Computed values

Formula, System, Method, Remark, Result
the gas-phase reaction HfCpCl3 + SiH(NH2)3 → HfHCl3 + Si(NH2)3(cyclo[CHCHCHCHCH]), second reactant: a molecular model of a hydride on nitride; surface modeled: silicon nitride, ωB97M-V//ωB97X-D3(BJ), not checked against measurements, ΔrH(298 K) 189.3 kJ mol⁻¹; reaction Gibbs energy ΔrG at 100 °C and 1 bar 185.0 kJ mol⁻¹; reaction Gibbs energy ΔrG at 200 °C and 1 bar 183.9 kJ mol⁻¹; reaction Gibbs energy ΔrG at 300 °C and 1 bar 182.8 kJ mol⁻¹; reaction Gibbs energy ΔrG at 400 °C and 1 bar 181.7 kJ mol⁻¹
gas-phase ion-pair formation e⁻ + GeH2(NHMe2) → GeH(NHMe2)⁺ + H⁻ + e⁻, -, r²SCAN-D4//ωB97X-D3(BJ), not checked against measurements, "Eth (thermochemical, 0 K) 8.50 eV"